Simulation summary

Task: estimate the ωB97M-V//r2SCAN+rVV10 result for the reaction MoF6 → MoF5* + F* (opening one of the surface's Si-O bonds) on methylated amorphous SiO2 (a model of SiOCH), with 2.8 Si-CH3 and 1.4 OH per nm² (1.45 nm² cell) (remark: r2SCAN+rVV10 missed its lab check on barriers; one patch of a glass that a learned potential made; the slab may have a lower form).
Answer: surface reaction barrier starting from the adsorbed state 0.89 eV and transition-state energy referenced to the reactants at infinite separation 0.40 eV

Q: What does PBEsol + Boltzmann transport with a constant mean free path give for LiYCu2P2 (P-3m1) (after r2SCAN structural relaxation) (remark: the same calculation in r2SCAN missed its lab check)?
A: The effective carrier density derived from the magnitude of the averaged Hall coefficient at 295 K is 0.713 ×10²² cm⁻³ and the Hall mobility per nanometre of carrier mean free path (T = 295 K) is 1.40 cm²/Vs.

Task: estimate the rev-vdW-DF2 result for BI3(ads) → BI2(ads) + I(ads) on the Cu(111) surface (remark: this method missed its lab check).
Answer: reaction barrier measured from the adsorbed reactant 0.01 eV and transition-state energy relative to the gas-phase reactant -1.91 eV

Q: What does r2SCAN+rVV10 give for iPrOH adsorbed on Co(0001), with a full layer of H in fcc hollows (coverage 1.19 × 10¹⁴ cm⁻², molecular state)?
A: The min. nonbonded d(O···Co), O in adsorbate, Co in surface is 3.22 angstrom.

Q: What does RPBE//rev-vdW-DF2 give for the reaction Ir(MeCp)(chd)(g) + 15/2 H2(g) → Ir(s) + C6H6(g) + 6 CH4(g) (chd: 1,3-cyclohexadiene) (remark: this method missed its lab check, putting depositions too far uphill)?
A: The electronic energy of reaction is -8.02 eV, the Gibbs reaction energy at 200 °C, all gases at 1 bar each is -6.57 eV, the Gibbs reaction energy at 300 °C, all gases at 1 bar each is -6.49 eV and the Gibbs reaction energy at 400 °C, all gases at 1 bar each is -6.38 eV.

Task: estimate the r2SCAN molecular dynamics result for one impact of a neutral 25 eV Ar atom on initially bare Si(100), with buckled dimers (p(2×2)), after adding 10.2 Cl per nm² (incident along the normal, on a line that passes 1.95 Å from Cl 1.1 Å below the top and 1.75 Å from Si 4.3 Å below the top, slab at 0 K, depths below the host's highest atom, negative above it) (remark: one trajectory, not a mean).
Answer: substrate kinetic energy Ek at 39.2 fs 3.39 eV, substrate kinetic energy Ek at 46.1 fs 3.90 eV, substrate kinetic energy Ek at 68.2 fs 6.43 eV, substrate kinetic energy Ek at 76.8 fs 9.10 eV, substrate kinetic energy Ek at 233.4 fs 8.51 eV and substrate kinetic energy Ek at 380.4 fs 8.19 eV

Task: estimate the LC-ωPBE-D3(BJ)/SMD//B3LYP-D4 with no outer waters result for the aqueous conversion of [Cu(C2H7O7P2)(H2O)4]⁺ (octahedral, doublet, ligand bound by 1 alcohol OH and 1 phosphoryl O, protonated at coordinated alcohol O and phosphoryl O ×3) to [Cu(C2H7O7P2)(H2O)3]⁺ (square pyramidal, doublet, ligand bound by 2 phosphoryl O, protonated at alcohol O and phosphoryl O ×3) (balanced by liquid water; ligand, in any protonation state: 1-hydroxyethane-1,1-diphosphonate) (remark: not checked against measurements).
Answer: ΔG⦵ at 25 °C -0.7 kJ mol⁻¹

Q: What does B2GP-PLYP-D3(BJ)//ωB97X-D3(BJ) give for the ionizing collision of an electron with a free CI molecule yielding C + I⁺ + 2e (remark: not checked against measurements)?
A: The thermochemical threshold Eth(0 K) is 12.85 eV.

Task: estimate the rev-vdW-DF2 result for HCOOH* on W(110) (remark: this method missed its lab check on binding energies).
Answer: ΔG_ads (harmonic approximation, 200 °C, 10 Pa) -0.46 eV, ΔG_ads (harmonic approximation, 300 °C, 10 Pa) -0.18 eV and ΔG_ads (harmonic approximation, 400 °C, 10 Pa) 0.09 eV

Task: estimate the r²SCAN result for Be_Rh in Rh (elemental rhodium) (Fm-3m).
Answer: relaxation volume in a 216-site supercell -3.9 Å^3, minimum interatomic distance between the defect atom and Rh 2.65 angstrom and Bader charge on the Be point-defect atom 1.49 e

Task: estimate the a collision-limit estimate on CCSD(T)//PBE0-D3(BJ) result for the gas-phase reaction W(OH)6 → W(OH)5 + OH (remark: not checked against measurements).
Answer: log10 of the upper limit to the high-pressure-limit rate constant (s⁻¹) at 200 °C -16.7, log10 of the upper limit to the high-pressure-limit rate constant (s⁻¹) at 300 °C -10.6 and log10 of the upper limit to the high-pressure-limit rate constant (s⁻¹) at 400 °C -6.3

Q: What does ωB97M-V//r2SCAN+rVV10 give for the reaction ZrH3* + F* + SiH4(g) → ZrH4* + SiH3F(g) at a top Zr atom (originally bonded to already come out onto the surface, 6.4 Å from its site, and has 6 F) on F-covered monoclinic ZrO2(-111), 18.0 F atoms/nm² (reconstructed surface, 1.33 nm² cell) (remark: not checked against measurements; includes a rearrangement of the surface; the surface has many rebuilt forms, and lower ones may exist; the surface is metastable, as it has a lower form)?
A: The ΔE_rxn for the ligand-uptake step is 0.88 eV.

Q: What does r2SCAN+rVV10 give for RuO4 adsorbed on OH-functionalized 4H-SiC(0001) with one group on each top-layer Si atom (surface cell area 0.98 nm²) (remark: not checked against measurements; an electron probably moves on adsorption; on the hexagonally stacked one of this polytype's two terraces)?
A: The E_ads of the molecule (negative = bound) is -0.39 eV.

Task: estimate the HSE06-D3(BJ)//r2SCAN+rVV10 result for the reaction Zr* + 4 F* + 2 Hacac(g) → ZrF2(acac)2(g) + 2 HF(g) at the added Zr atom (originally bonded to 6 F) on β-ZrF4(100) with one added ZrF4 unit (1.54 nm² supercell) (remark: r2SCAN+rVV10 missed its lab check on which materials etch).
Answer: ΔE_overall per atom removed 1.21 eV

Task: estimate the r²SCAN result for a Ga atom (neighbours O at 1.81, 1.84 and 1.85 Å; H at 1.66 Å; nearest metal Zn at 2.98 Å; 1.66 Å from the defect) at an O vacancy holding one H (charge +1; as H on metal; the missing O was bonded to 1 Ga and 2 Zn; nearest metals Ga at 1.8 Å, Zn at 2.0 Å, Zn at 2.5 Å, Zn at 3.5 Å and Zn at 3.7 Å) in amorphous oxide with a metal composition of In:Ga:Zn = 1:1:2 (remark: not checked against measurements; a learned potential made the glass; without the cell's charged background, about 0.2 eV higher per unit of positive charge; with the core hole its sign may differ).
Answer: initial-state Ga 1s core-level binding energy shift relative to the Ga average in the defect-free film 0.60 eV and initial-state gallium 1s core-electron binding energy minus that of the same atom without the defect 0.72 eV

Q: What does r2SCAN+rVV10 give for a rearranged form of amorphous InGaZnO4 with OH, after replacing 1.7 OH per nm² by F (1.16 nm² cell) (remark: one patch of a glass that a learned potential made)?
A: The Q_Bader (mean, before modification) of surface Ga that ends up bonded to 1 added F is 1.96 e, the mean net atomic charge (Bader) after modification, surface Ga with 1 added F neighbors is 2.00 e, the ⟨d(Ga–O)⟩ of the intact back bonds before modification for surface Ga bonded to 1 of the added F atoms is 1.857 angstrom and the average backbond length to O after the modification for surface Ga bound to 1 of the added F (intact backbonds only) is 1.849 angstrom.

Q: What does transition-state theory on r2SCAN+rVV10 give for Mo(C6H6)2 adsorbed on bare Pt(111) (1.07 nm² cell) (remark: crowded by its periodic images; its electronic state is in doubt; the adsorbed molecule has a nearly broken bond)?
A: The Arrhenius activation energy for molecular desorption (250 °C) is 3.72 eV, the log10 of the pre-exponential factor for molecular desorption in s⁻¹ at 250 °C is 19.4, the common logarithm of k_des in s⁻¹ for the molecularly adsorbed species leaving intact at 150 °C is -24.9, the common logarithm of k_des in s⁻¹ for the molecularly adsorbed species leaving intact at 250 °C is -16.4, the common logarithm of k_des in s⁻¹ for the molecularly adsorbed species leaving intact at 350 °C is -10.7 and the common logarithm of k_des in s⁻¹ for the molecularly adsorbed species leaving intact at 450 °C is -6.6.

Q: What does r²SCAN give for Zn_Mg in periclase (magnesium monoxide) (charge 0, atom: O with 5 Mg at 2.08 to 2.10 Å and 1 Zn at 2.13 Å, 2.1 Å from the defect)?
A: The ground-state partial charge on oxygen from Bader analysis is -1.61 e and the Bader charge difference Δq of O (defective minus pristine crystal) is 0.06 e.

Q: What does rev-vdW-DF2 give for the reaction TiBr4(g) + 2 SiHCl3(g) + 2 H2(g) → TiSi(s) + SiCl4(g) + 4 HBr(g) + 2 HCl(g) (remark: this method missed its lab check, putting depositions too far uphill)?
A: The electronic energy of reaction is 4.81 eV, the Gibbs reaction energy at 200 °C, all gases at 1 bar each is 3.54 eV, the Gibbs reaction energy at 300 °C, all gases at 1 bar each is 3.29 eV and the Gibbs reaction energy at 400 °C, all gases at 1 bar each is 3.05 eV.

Task: estimate the LAK on r2SCAN geometries result for an In atom (neighbours O at 2.02, 2.08 and 2.11 Å; H at 1.82 Å; nearest metal Ga at 2.96 Å; 1.82 Å from the defect) at an O vacancy holding one H (charge +1; as H on metal; the missing O was bonded to 2 In, 1 Ga and 1 Zn; nearest metals In at 2.1 Å, In at 2.2 Å, Ga at 2.2 Å, Zn at 2.6 Å and Zn at 3.6 Å) in amorphous oxide with a metal composition of In:Ga:Zn = 1:3:2 (remark: such values missed their lab check, which had only other elements; a learned potential made the glass; the sign means little, as η is near 1).
Answer: ¹¹⁵In NMR quadrupolar coupling parameter C_Q 233 MHz and EFG asymmetry parameter η 0.95

Q: What does ωB97X-D3(BJ) give for gaseous Sn(SiH3)3⁻ (singlet, anion of: tris(silyl)tin)?
A: The Sn–Si distance (center to ligand) is 2.578 angstrom and the Si–Sn–Si valence angle is 88 degrees.

Q: What does LAK on r2SCAN geometries give for a Ga atom (neighbours O at 1.86, 1.90 and 1.98 Å; H at 1.55 Å; nearest metal Zn at 2.86 Å; 1.55 Å from the defect) at an O vacancy holding one H (charge -1; as H on metal; the missing O was bonded to 3 Ga; nearest metals In at 1.6 Å, Zn at 1.7 Å, In at 2.6 Å, Ga at 2.7 Å and Zn at 3.9 Å) in amorphous oxide with a metal composition of In:Ga:Zn = 1:2:1 (remark: such values missed their lab check; a learned potential made the glass; metals trap two of the electrons, and in HSE06 such forms are almost never as stable as charge +1)?
A: The ⁷¹Ga C_Q is -34.2 MHz and the EFG asymmetry parameter η is 0.29.

Q: What does HSE06+rVV10 on r2SCAN+rVV10 geometries give for one V atom on free-standing pristine monolayer 1T-PtSe2 (remark: the same calculation in r2SCAN+rVV10 missed its lab check)?
A: The Eb at the lowest-energy site, relative to the free atom (positive = bound) is 3.79 eV and the energy at the top of the pass-through barrier, relative to the atom far from the sheet is -2.48 eV.

Q: What does r2SCAN-D4/SMD//B3LYP-D4 with no outer waters give for the aqueous equilibrium [Sn(H2O)6]⁴⁺ + Cl⁻ ⇌ [SnCl(H2O)5]³⁺ + H2O (remark: the same calculation in ωB97M-V/SMD missed its lab check; the method's mean absolute error on like measurements is 8.8 log units)?
A: The log10 K_assoc at T = 25 °C is 22.5.

Task: estimate the scalar-relativistic r2SCAN result for the isolated neutral C–Cd diatomic system (pair potential normalized to the Coulomb repulsion of the bare nuclei, lowest electronic state obtained) (remark: not checked against measurements).
Answer: screening function Φ(R = 1.6 Å) 0.000665, screening function Φ(R = 1.8 Å) -0.000163 and screening function Φ(R = 2 Å) -0.000531

Q: What does B2GP-PLYP-D3(BJ)//ωB97X-D3(BJ) give for the gas-phase dissociative electron attachment e⁻ + CoCp(C2H4) → CoCp⁻ + C2H4 (remark: not checked against measurements; spin-contaminated; a structure keeps a stray imaginary mode)?
A: The thermochemical threshold Eth(0 K) is 0.56 eV.

Q: What does LAK + Landauer transport give for C at the asymmetric 31° grain boundary (-5 -3 4)/(-3 2 1) in θ-CuAl2 (lowest configuration found in the search, areal density 3.63 solute atoms/nm²) (remark: the same calculation in r2SCAN missed its lab check on pure metals' clean boundaries; the solute changed the boundary's structure; a lower structure may exist)?
A: The change in specific resistance relative to the clean grain boundary is 0.238 fΩ m², the resistance-area product is 1.27 fΩ m², the average probability that an electron coming from the (-5 -3 4) grain is reflected is 54.9 %, the average probability that an electron coming from the (-3 2 1) grain is reflected is 53.5 % and the Landauer conductance per unit area is 0.4258 ×10¹⁵ S/m².

Task: estimate the PBEsol on HSE06 geometries result for an N vacancy (charge -1; 3.0 Å into the amorphous Si4O5N2 from the interface; nearest its centre are O at 0.2 Å, Si at 1.7 Å and Si at 1.8 Å) in a stack of Si4O5N2/Si(001) interface (remark: atoms' shifts narrowly missed their lab check; one small model of the interface; atoms move off their sites).
Answer: initial-state shift in the 1s binding energy of one nitrogen atom caused by the defect centered 3.0 Å away -0.57 eV, initial-state shift in the 1s binding energy of one oxygen atom caused by the defect centered 3.1 Å away -0.18 eV, initial-state shift in the 2p binding energy of one silicon atom caused by the defect centered 3.1 Å away -0.04 eV, initial-state shift in the 1s binding energy of one oxygen atom caused by the defect centered 3.2 Å away -0.22 eV and initial-state shift in the 2p binding energy of one silicon atom caused by the defect centered 3.2 Å away -0.27 eV

Task: estimate the LDA result for single-layer In2Se3 (α-In2Se3 prototype) (εxx = εyy = +1%, uniform P → −P switching in a fixed cell) (remark: not checked against measurements).
Answer: switching barrier 47.01 meV per 5-atom cell

Q: What does r²SCAN give for MoSi2 (I4/mmm) (C11b structure, in biaxial tension in (100), equal strains in the plane, free along its normal) (remark: past the first instability in r2SCAN)?
A: The min. phonon freq. (10% biaxial strain, small-supercell q-points, excl. Γ acoustic modes, imaginary if < 0) is -1.97 THz.

Task: estimate the r²SCAN result for YNi2B2 (C2/c) (r2SCAN-relaxed structure, b < c < a).
Answer: resistivity-mean free path product ρλ in the constant-λ approximation (from the orientationally averaged conductivity) 15.7 ×10⁻¹⁶ Ω m²

Q: What does ωB97M-V/C-PCM//B3LYP-D4 give for the reaction in water with HF and SiF2(NH2)(N(SiH3)2) as reactants and SiF3(NH2) and SiH3(NHSiH3) as products (1 mol dm⁻³ in pure water, undissociated forms, no explicit solvent) (remark: checked against only a few measurements)?
A: The free-energy change ΔG from reactants to products at 25 °C is -67.3 kJ mol⁻¹.